Simulation summary

When a Cr substitutional on Si in beta-SiC is calculated with r2SCAN with HSE06 band edges, the zero-phonon transition energy for electron capture by the q = +1 defect is 1.64 eV, the structural relaxation energy after a defect of charge +1 captures an electron is 0.34 eV, the mean phonon energy of the q → q − 1 electron-capture transition with q = +1 is 93 meV, the Huang–Rhys factor S (lower bound, electron capture, q = +1) is 3.7, the classical barrier height Eb for radiationless electron capture at defect charge +1 is 1.23 eV and the emission peak energy for radiative electron capture in charge state +1 is 1.30 eV.
When a Tm substitutional on Cd in CdGeAsP (Cc, no. 9) (in the growth that favours it most) is calculated with r2SCAN with HSE06 band edges (remark: further charges may be stable), the formation energy for EF in the middle of the band gap is 1.81 eV.
We ran HSE06 hybrid DFT on a N substitutional on O in rutile SnO₂ (remark: N_O(+5) can rearrange into a lower defect; N_O(+5) may not be converged; the host may rearrange around N_O(+5); shallow levels aren't counted) and found that its highest stable charge state q_max is 5 e.
When the (010) surface of SrZn2F6 (C2/m) (ending in SrZn2F6 over SrZn2F6, from the bulk band edges) is calculated with HSE06 hybrid DFT, the ionization potential is 8.9 eV.
When a (31-1) slab of Nb₂Cr₂C₃ (C2/m, no. 12) (Cr-terminated, with Nb₂C₃ beneath) is calculated with r2SCAN meta-GGA, the γ_surf is 1.9 J m-2.
When F on O's site next to Ga on Zn's site in wurtzite ZnO (P63mc) is calculated with HSE06 hybrid DFT (remark: shallow levels aren't counted), the lowest-energy charge state throughout the bandgap is 2 e.
We ran r2SCAN with HSE06 band edges on a Be substitutional on B in YB₃O₆ (Ibam, no. 72) (site 4b at 0.5 0 0.25) (remark: further charges may be stable) and found that its zero-phonon transition energy for electron capture by the q = 0 defect is 5.46 eV, its structural relaxation energy after a defect of charge 0 captures an electron is 1.29 eV, its mean phonon energy of the q → q − 1 electron-capture transition with q = 0 is 103 meV, its Huang–Rhys factor S (lower bound, electron capture, q = 0) is 12.5, its classical barrier height Eb for radiationless electron capture at defect charge 0 is 3.38 eV and its emission peak energy for radiative electron capture in charge state 0 is 4.17 eV.
We ran r2SCAN+rVV10 on Lu(SH)S (Cmc2₁, no. 36) and found that its E_vac − E_CBM (monolayer) is 3.88 eV, its layer thickness z_max − z_min from atomic coordinates is 6.43 Å, its interlayer spacing in the crystal is 8.40 Å and its distance of closest approach between atoms of different layers is 2.55 Å.
When the (001) surface of CaSi2B2O8 (Pnma) (ending in Si2O2 over O, from the bulk band edges) is calculated with r2SCAN meta-GGA, the ionization potential is 7.9 eV.
We ran r2SCAN meta-GGA on a (100) slab of Sr₃CaIr₂O₉ (P2₁/c, no. 14) (Ca-terminated, with O and Sr beneath) and found that its work function φ is 1.9 eV.
When a (0001) slab of Ca₃ScAl₈ (R3m, no. 160) (terminated by a half-occupied layer of Ca, with Al, Ca, 3 Al and Ca beneath) is calculated with r2SCAN meta-GGA, the work function φ is 3.1 eV.
When Cl on O's site in Pb5Ti5O14 (P1) (site 1a at 0.42 0.78 0.89, in the growth that favours it most) is calculated with r2SCAN with HSE06 band edges (remark: further charges may be stable), the formation energy at the VBM for charge state +1 is 1.54 eV and the formation energy at the VBM for charge state 0 is 2.58 eV.
When a F-site vacancy in SrCuTeF (P4/nmm, no. 129) (in the growth that favours it most) is calculated with r2SCAN with HSE06 band edges, the formation energy at the VBM for charge state +1 is 1.01 eV, the formation energy at the VBM for charge state 0 is 2.18 eV and the formation energy at the VBM for charge state -1 is 4.54 eV.
When a (110) slab of quadruple perovskite BiMn₇O₁₂ (Cm, no. 8) (terminated by 2 O, with O beneath) is calculated with r2SCAN meta-GGA, the work function φ is 5.4 eV.
When Se on S's site in AgPS (Pnma) (in the growth that favours it most) is calculated with r2SCAN with HSE06 band edges, the formation energy for EF in the middle of the band gap is 0.15 eV.
When an O substitutional on N in Mg(NH₃)₂Cl₂ (C2/m, no. 12) (in equilibrium with the phases into which the crystal would decompose) is calculated with r2SCAN+rVV10 with HSE06 band edges (remark: The perfect crystal gains by a distortion that a defect or a carrier set off in another calculation, so it is probably unstable at 0 K, and these numbers are for the undistorted form), the formation energy for EF in the middle of the band gap is 2.31 eV.
When a N substitutional on O in Hg₂P₂O₇·2H₂O (P-1, no. 2) (site 2i at 0.12 0.17 0.56, in equilibrium with the phases into which the crystal would decompose) is calculated with r2SCAN with HSE06 band edges, the formation energy at the VBM for charge state +1 is 1.70 eV and the formation energy at the VBM for charge state -1 is 5.61 eV.
We ran r2SCAN with HSE06 band edges on a Ti-site vacancy in Ba₃Ti₂O₇ (Fmm2, no. 42) (remark: further charges may be stable) and found that its no. of unpaired electrons for defect charge +2 is 0.00, its no. of unpaired electrons for defect charge 0 is 0.00, its no. of unpaired electrons for defect charge -3 is 1 and its no. of unpaired electrons for defect charge -4 is 0.00.
We ran HSE06 hybrid DFT on F on Se's site in CuMg2AlSe4 (I-42m) and found that its charge-state transition level (+/0) referenced to the VBM is 2.10 eV, its donor ionization energy (+/0) is 0.61 eV, its acceptor ionization energy (0/−) is 2.16 eV and its charge-state transition level (0/−) under the CBM is 0.55 eV.
When a Zn substitutional on Ga complexed with a Ga antisite on the As site in GaAs is calculated with HSE06 hybrid DFT (remark: another spin is within 0.1 eV), the spin magnetic moment in the +1 charge state is 2 Bohr magnetons.
We ran r2SCAN meta-GGA on the (100) surface of BaNiSn3 (I4mm) (ending in BaNiSn3 over BaNiSn3) and found that its outward shift δz of outer Ba atoms with respect to mid-slab is 0.11 Å, its outward shift δz of outer Ni atoms with respect to mid-slab is -0.33 Å and its outward shift δz of outer Sn atoms with respect to mid-slab is 0.04 Å.
When Rh vacancy in LaRhO3 (Pnma) is calculated with r2SCAN with HSE06 band edges (remark: further charges may be stable), the no. of unpaired electrons for defect charge -2 is 1 and the no. of unpaired electrons for defect charge -3 is 0.00.
When a N antisite on the O site complexed with a N antisite on the O site in Si₂N₂O (Cmc2₁, no. 36) is calculated with PBE0, the pair binding energy (N_O (q = +1) + N_O (q = +1) -> (N_O-N_O) (q = +2), positive means attraction) is 2.14 eV, the pair binding energy (N_O (q = 0) + N_O (q = +1) -> (N_O-N_O) (q = +1), positive means attraction) is 2.19 eV, the pair binding energy (N_O (q = 0) + N_O (q = 0) -> (N_O-N_O) (q = 0), positive means attraction) is 0.67 eV and the pair binding energy (N_O (q = -1) + N_O (q = -1) -> (N_O-N_O) (q = -2), positive means attraction) is -0.52 eV.
When the (001) surface of MgMnSe2 (P-4m2) (ending in half a plane of Mn over Se) is calculated with r2SCAN+rVV10, the lowest empty surface level below the bottom of the conduction band is 0.86 eV and the mean in-plane tensile surface stress is -0.4 N/m.